With r2SCAN, we obtain for CaRh3O6 in P21/m an average atomic basin volume of calcium from Bader analysis of 10.9 Å3, an average atomic basin volume of rhodium from Bader analysis of 11.7 Å3 and an average atomic basin volume of oxygen from Bader analysis of 10.8 Å3.
With r2SCAN+rVV10, we obtain for Ba₂TiS₄ in I4/mmm an electron density-of-states effective mass of 0.84 m_0, a CB effective density of states at 300 K of 1.9e+19 per cm³, an energy offset of the second conduction band from the first of 0.78 eV, an effective mass of a hole (m*_h) of 0.70 m_0, a m_h* (DOS) of 1.9 m_0 and an effective valence band density of states (300 K) of 6.3e+19 per cm³.